Calculated properties

Cu2ICl [I-42d] | HSE06 | theoretical energy band gap: 2.6 eV
Li₃Zn₂Si₂ [P3m1, no. 156] | r2SCAN+rVV10 | mean atomic volume: 17 Å³/atom